DFT results

We ran r2SCAN on calcite-type indium(III) borate and found that its CBM effective mass is 0.44 m_0.
When Ta3NbO10 in Pm (at 15 GPa) is calculated with PBEsol, the CBM effective mass is 0.52 m_0.
When alpha-cristobalite-like carbon dioxide ([001] axis strained uniaxially by +0.5%) is calculated with PBE, the CBM effective mass is 1.01 m_0.
We ran r2SCAN on a two-dimensional (2D) nanosheet of CdI2 (cadmium diiodide) and found that its CBM effective mass is 0.48 m_0.
We ran r2SCAN on YNbO4 in Cmmm and found that its CBM effective mass is 0.89 m_0.
We ran r2SCAN+D3(BJ) on ordered Ge0.25Si0.75O2 in P3 (under 1.5 GPa pressure) and found that its CBM effective mass is 0.61 m_0.
When SnSrTi2O6 (tin strontium titanium oxide) in Amm2 is calculated with mBJ, the CBM effective mass is 1.00 m_0.
We ran rev-vdW-DF2 on ordered WS0.5Se0.5Te in P3m1 (biaxially strained by -3% in the (0001) plane) and found that its CBM effective mass is 0.48 m_0.
When HfS2 (hafnium(IV) sulfide) in P-3m1 (at the lattice parameters of HfSe2) is calculated with r2SCAN, the CBM effective mass is 0.77 m_0.
When InGa4N5 in R3m (-1.5% biaxial strain in the (0001) plane) is calculated with PBEsol, the CBM effective mass is 0.11 m_0.
We ran PBE on ordered Sr2AlTa0.5Nb0.5O6 in I4/mmm (remark: doubtful) and found that its CBM effective mass is 0.43 m_0.
When AlH3 in R-3c (+2% uniaxial strain along [0001]) is calculated with PBE, the CBM effective mass is 0.30 m_0.